Calculated properties

Ta2CrMg2O8 [P-1] by r2SCAN+U -> effective electron mass at 15° to the [110] direction 4.8 m0, effective electron mass at 20° to the [1−10] direction 8.6 m0, effective electron mass at 3° to the [011] direction 14 m0
La4Te3S4 [C2/m] by r2SCAN+rVV10 -> effective electron mass m*_e (∥ [10−1]) 0.21 m0, effective electron mass m*_e (∥ [101]) 3.1 m0, electron m* (∥ b) 4.5 m0
CrMgF5 [Immm] by r2SCAN+U -> a-axis electron effective mass 0.53 m0, electron m* (∥ b) 7.0 m0, electron effective mass along c 18 m0
MoAgSr2O6 [P21/c] by r²SCAN -> conduction-band effective mass at 16° from the c axis 0.79 m0, electron m* (∥ b) 0.99 m0, electron effective mass m* along a direction tilted 16° from the reciprocal axis a* 1.3 m0
MoPbF5 [C2/c] by r2SCAN+U -> electron effective mass along c 0.67 m0, electron m* (∥ b) 0.71 m0, electron effective mass m* parallel to the reciprocal axis a* 4.5 m0
Pd3NiNa4O8 [C2/m] by r2SCAN+U -> effective electron mass at 25° to the [101] direction 0.41 m0, effective electron mass at 13° to the [10−1] direction 0.94 m0, electron m* (∥ b) 1.1 m0
Zn2NCl [I-42d] by r²SCAN -> in-plane (ab) electron effective mass 0.25 m0, electron effective mass along c 0.28 m0
Co2VO3(PO4) [Cm] by r2SCAN+U -> electron m* (∥ b) 5.3 m0, effective electron mass at 3° to the a direction 8.2 m0, electron effective mass m_e* at 3° from the (001) normal 39 m0